Hg2As3Br in C2/c, temperature: 300 / r2SCAN+rVV10 / phonon thermal conductivity κph in the direction where it is highest, from the Boltzmann equation with r2SCAN at 300 K: 1.69 W/(m·K) / lattice contribution to the thermal conductivity along the least conducting axis at 300 K, calculated by solving the BTE with the r²SCAN functional: 0.68 W/(m·K) / lattice thermal conductivity anisotropy ratio κ_max/κ_min at 300 K (BTE, r2SCAN): 2.48 / isotopically pure average lattice thermal conductivity at 300 K (r2SCAN, BTE): 1.16 W/(m·K) / mean relative phonon linewidth at 300 K (dispersion-corrected r2SCAN): 2.4 % / wave-like tunneling fraction of the lattice thermal conductivity at 300 K from r2SCAN with van der Waals corrections: 8 %
orthorhombic BaSm2O4 in Pnma, no. 62, temperature: 300 / DFT (r2SCAN) / phonon thermal conductivity κph in the direction where it is highest, from the Boltzmann equation with r2SCAN at 300 K: 6.18 W/(m·K) / isotopically pure average lattice thermal conductivity at 300 K (r2SCAN, BTE): 3.95 W/(m·K) / 4-phonon to total scattering rate ratio for heat-carrying modes (phonon BTE, r2SCAN, 300 K): 7 % / MFP below which phonons contribute 50% of κ_lat at 300 K (r²SCAN, BTE): 25.2 nm / lattice thermal conductivity along the a axis at 300 K from the Boltzmann transport equation with r2SCAN: 3.03 W/(m·K) / κ_lat,b (300 K, BTE, r2SCAN): 6.18 W/(m·K)
tetragonal KMg2BiTe in I4mm, no. 107, temperature: 300 / r2SCAN+rVV10 / phonon thermal conductivity κph in the direction where it is highest, from the Boltzmann equation with r2SCAN at 300 K: 1.68 W/(m·K) / lattice contribution to the thermal conductivity along the least conducting axis at 300 K, calculated by solving the BTE with the r²SCAN functional: 0.61 W/(m·K) / lattice thermal conductivity anisotropy ratio κ_max/κ_min at 300 K (BTE, r2SCAN): 2.75 / isotopically pure average lattice thermal conductivity at 300 K (r2SCAN, BTE): 1.36 W/(m·K) / off-diagonal share of the lattice thermal conductivity at 300 K from r2SCAN Boltzmann transport: 6 % / 4-phonon to total scattering rate ratio for heat-carrying modes (phonon BTE, r2SCAN, 300 K): 18 %
Rh2O3(II)-type gallia / DFT (r2SCAN) / phonon thermal conductivity κph in the direction where it is highest, from the Boltzmann equation with r2SCAN at 300 K: 10.11 W/(m·K) / MFP below which phonons contribute 50% of κ_lat at 300 K (r²SCAN, BTE): 36.8 nm / isotopically pure average lattice thermal conductivity at 300 K (r2SCAN, BTE): 9.57 W/(m·K) / 4-phonon to total scattering rate ratio for heat-carrying modes (phonon BTE, r2SCAN, 300 K): 4 %
AlZrF7 in Cmme, temperature: 300 / DFT (r2SCAN) / phonon thermal conductivity κph in the direction where it is highest, from the Boltzmann equation with r2SCAN at 300 K: 7.70 W/(m·K) / smallest principal value of the lattice thermal conductivity tensor at 300 K calculated with the r²SCAN functional: 4.28 W/(m·K) / ratio of the largest to the smallest principal lattice thermal conductivity at 300 K calculated with r2SCAN: 1.8 / isotopically pure average lattice thermal conductivity at 300 K (r2SCAN, BTE): 5.91 W/(m·K) / mean fractional phonon linewidth ⟨Γ/ω⟩ at T = 300 K from r²SCAN: 2.8 % / off-diagonal share of the lattice thermal conductivity at 300 K from r2SCAN Boltzmann transport: 14 %
monoclinic Rb2ThO3 in C2/m, no. 12, temperature: 300 / DFT (r2SCAN) / phonon thermal conductivity κph in the direction where it is highest, from the Boltzmann equation with r2SCAN at 300 K: 1.83 W/(m·K) / lattice contribution to the thermal conductivity along the least conducting axis at 300 K, calculated by solving the BTE with the r²SCAN functional: 1.01 W/(m·K) / lattice thermal conductivity anisotropy ratio κ_max/κ_min at 300 K (BTE, r2SCAN): 1.82 / isotopically pure average lattice thermal conductivity at 300 K (r2SCAN, BTE): 1.41 W/(m·K) / mean fractional phonon linewidth ⟨Γ/ω⟩ at T = 300 K from r²SCAN: 3.8 % / proportion of the phonon thermal conductivity due to interband tunnelling at 300 K in r2SCAN: 18 %
tetragonal Sm2O2Te in I4/mmm, no. 139, temperature: 300 / DFT (r2SCAN) / phonon thermal conductivity κph in the direction where it is highest, from the Boltzmann equation with r2SCAN at 300 K: 7.91 W/(m·K) / isotopically pure average lattice thermal conductivity at 300 K (r2SCAN, BTE): 6.23 W/(m·K) / 4-phonon to total scattering rate ratio for heat-carrying modes (phonon BTE, r2SCAN, 300 K): 12 % / MFP below which phonons contribute 50% of κ_lat at 300 K (r²SCAN, BTE): 9.9 nm